First-principles data

We ran revPBE on La substituting for Sr in BaSrGa3Al (P3m1) (1 in 4) and found that its density of states within about 0.4 eV of the Fermi energy is 0.592 states/eV per atom.
When Bi substituting for Hf (site 2 of 3) in HfTaCN (P1) (1 in 6) is calculated with r²SCAN+SOC, the density of states within about 0.4 eV of the Fermi energy is 0.268 states/eV per atom.
When Nb2Se3Te (P3m1) (under +1% of biaxial strain in the (0001) plane) is calculated with PBE+D3(BJ) (remark: doubtful), the density of states within about 0.4 eV of the Fermi energy is 0.733 states/eV per atom.
We ran r2SCAN on O substituting for N (next to 3 Hf and 3 Zr) in Hf2Zr2N3 (R3m) (under -0.8% of biaxial strain in the (0001) plane (on the ordered crystal's own axes), 1 in 12) (remark: doubtful: the average over energy may be far from the value at the Fermi level itself, and can even change the other way) and found that its density of states within about 0.4 eV of the Fermi energy is 0.404 states/eV per atom.
When Ca substituting for Sr in Sr2TiFeO6 (Fm-3m) (1 in 8) is calculated with PBEsol, the density of states within about 0.4 eV of the Fermi energy is 0.294 states/eV per atom, the electron spin polarization in an energy window around E$_{F}$ is -93.54 %, the total magnetic moment per cell is 8 Bohr magnetons and the largest single-site spin moment (m$_{max}$) is 1.523 Bohr magnetons.
We ran PBE on Hf$_{Ti}$ in TiAlAs (Fdd2) ((001) biaxial strain ε$_{∥}$ = +2.4% (ordered-cell indexing), 1 of 8 sublattice sites) and found that its density of states within about 0.4 eV of the Fermi energy is 0.386 states/eV per atom.
We ran PBE on nickel cobalt sulfide (NiCo$_{2}$S$_{4}$) (I4$_{1}$/amd) and found that its density of states within about 0.4 eV of the Fermi energy is 0.535 states/eV per atom.
When Zn$_{Al}$ in TiTaAlC (P$\bar{3}$m1) (substituted fraction x = 1/8) is calculated with PBE, the density of states within about 0.4 eV of the Fermi energy is 0.349 states/eV per atom.
We ran PBEsol on V$_{Cu}$ (q = 0) in IrCuAl$_{4}$ (I422) (24-atom supercell) and found that its density of states within about 0.4 eV of the Fermi energy is 0.419 states/eV per atom.
When V$_{C}$ (q = 0) (site 4 of 5) in Al$_{4}$HfZrC$_{5}$ (R3m) (33-atom supercell) is calculated with PBE, the density of states within about 0.4 eV of the Fermi energy is 0.082 states/eV per atom.
When TlAg$_{3}$ (Fm$\bar{3}$m) is calculated with PBE+D3(BJ) (remark: doubtful), the density of states within about 0.4 eV of the Fermi energy is 0.276 states/eV per atom.
We ran r2SCAN on B$_{C}$ in Si$_{4}$CGe$_{3}$ (P1) (substituted fraction x = 1/4) and found that its density of states within about 0.4 eV of the Fermi energy is 0.093 states/eV per atom.
When SnGe4 (Cm) is calculated with r2SCAN, the density of states within about 0.4 eV of the Fermi energy is 0.040 states/eV per atom.
When Si$_{C}$ (q = 0) in Si$_{4}$GeC$_{3}$ (P$\bar{4}$3m) (64-atom supercell) is calculated with LDA, the density of states within about 0.4 eV of the Fermi energy is 0.104 states/eV per atom.
When HfZrCo$_{2}$Ni$_{2}$Si$_{4}$ (C2/m) is calculated with WC, the density of states within about 0.4 eV of the Fermi energy is 0.655 states/eV per atom.
We ran r2SCAN on a neutral Si interstitial in BaSc4Si3 (P4/mmm) (32-atom cell) and found that its density of states within about 0.4 eV of the Fermi energy is 0.549 states/eV per atom.
We ran LDA on Ba$_{2}$CaPbO (P4/mmm) and found that its density of states within about 0.4 eV of the Fermi energy is 0.262 states/eV per atom.
We ran PBE on NiB (Cmcm) and found that its density of states within about 0.4 eV of the Fermi energy is 0.333 states/eV per atom.
We ran LAK on BaPd$_{2}$PSb (Cm) and found that its density of states within about 0.4 eV of the Fermi energy is 0.351 states/eV per atom.
When Hf$_{Pa}$ in Pa$_{3}$Sb$_{4}$ (I$\bar{4}$3d) (substituted fraction x = 1/12) is calculated with PBEsol, the density of states within about 0.4 eV of the Fermi energy is 2.032 states/eV per atom.
We ran PBEsol on V$_{Cu}$ (q = 0) in CoCu$_{2}$Al (R$\bar{3}$m) (36-atom supercell) and found that its density of states within about 0.4 eV of the Fermi energy is 0.698 states/eV per atom, its electron spin polarization in an energy window around E$_{F}$ is -46.94 %, its total magnetic moment per cell is 14.57 Bohr magnetons and its largest single-site spin moment (m$_{max}$) is 1.703 Bohr magnetons.
When F$_{i}$ (q = 0) in SnGe$_{2}$ (P3m1) (24-atom supercell) is calculated with r2SCAN, the density of states within about 0.4 eV of the Fermi energy is 0.128 states/eV per atom.
When Ti$_{2}$NbVO$_{8}$ (P1) is calculated with r2SCAN, the density of states within about 0.4 eV of the Fermi energy is 0.233 states/eV per atom, the electron spin polarization in an energy window around E$_{F}$ is 70.76 % and the largest single-site spin moment (m$_{max}$) is 1.332 Bohr magnetons.
We ran r2SCAN on AlB2-type zirconium diboride (P6/mmm) and found that its density of states within about 0.4 eV of the Fermi energy is 0.100 states/eV per atom.
We ran vdW-DF-cx on Sr3CdFe2O6 (C2/m) and found that its density of states within about 0.4 eV of the Fermi energy is 0.370 states/eV per atom, its electron spin polarization in an energy window around E$_{F}$ is -58.25 % and its largest single-site spin moment (m$_{max}$) is 2.719 Bohr magnetons.
When Cl$_{Se}$ in a sheet of tantalum diselenide (TaSe$_{2}$) (x_Cl = 7.14%) is calculated with LDA, the density of states within about 0.4 eV of the Fermi energy is 0.612 states/eV per atom.
When S$_{N}$ (next to 1 Cr and 3 Fe) in CrFeN$_{2}$ (P3m1) (x_S = 25%) is calculated with WC, the density of states within about 0.4 eV of the Fermi energy is 0.741 states/eV per atom, the electron spin polarization in an energy window around E$_{F}$ is -9.04 %, the total magnetic moment per cell is 3.158 Bohr magnetons and the largest single-site spin moment (m$_{max}$) is 0.967 Bohr magnetons.
When Hf$_{3}$AlC (Cmcm) is calculated with PBEsol, the density of states within about 0.4 eV of the Fermi energy is 0.560 states/eV per atom, the G$_{H}$ is 103.7 GPa, the Hill Young's modulus E$_{H}$ is 252.7 GPa, the maximum phonon frequency at Γ (simulation cell) is 599.9 cm-1, the Voigt-Reuss-Hill Poisson ratio ν$_{VRH}$ is 0.218 and the polycrystalline longitudinal elastic wave velocity v$_{l}$ is 5.057 km s⁻¹.
When B$_{Si}$ (site 2 of 2) in MoSiC$_{2}$ (P3m1) (substituted fraction x = 1/8) is calculated with SCAN, the density of states within about 0.4 eV of the Fermi energy is 0.391 states/eV per atom.
We ran PBEsol on Ni$_{Co}$ in CoAl$_{7}$ (P$\bar{6}$m2) (substituted fraction x = 1/4) and found that its density of states within about 0.4 eV of the Fermi energy is 0.480 states/eV per atom, its total magnetic moment per cell is 0.000 Bohr magnetons and its largest single-site spin moment (m$_{max}$) is 0.000 Bohr magnetons.
When Mo$_{Hf}$ (next to 2 C and 4 N) in TiHf$_{2}$C$_{2}$N (I4mm) (substituted fraction x = 1/10) is calculated with PBEsol, the density of states within about 0.4 eV of the Fermi energy is 0.227 states/eV per atom.
We ran PBEsol on V$_{P}$ (q = 0) in molybdenum phosphide (MoP) (P3m1) (biaxial ε$_{∥}$ = +1.2% on (0001), 36 atoms/cell) and found that its density of states within about 0.4 eV of the Fermi energy is 0.531 states/eV per atom.